{"formula": "Y3AlO", "sg": "No. 221", "xc": "r2SCAN+rVV10", "bulk elastic modulus [GPa]": 91}
{"formula": "AgMgGaSe3", "sg": "No. 8", "case": "start: r²SCAN", "xc": "G0W0 from r2SCAN", "smallest vertical quasi-particle gap at the G₀W₀ level with an r²SCAN reference [eV]": 1.65, "direct QP gap minus fundamental QP gap (G_0W_0 from r2SCAN) [eV]": 0.06}
{"formula": "Ba3Mo2O9", "sg": "No. 167", "xc": "DD-r2SCANH with spin-orbit coupling", "calculated band-gap energy [eV]": 5.2}
{"formula": "sodium scandium pyrophosphate (NaScP2O7)", "sg": "No. 14", "xc": "r2SCAN+rVV10", "modulus of elasticity in shear [GPa]": 34, "tensile modulus [GPa]": 87}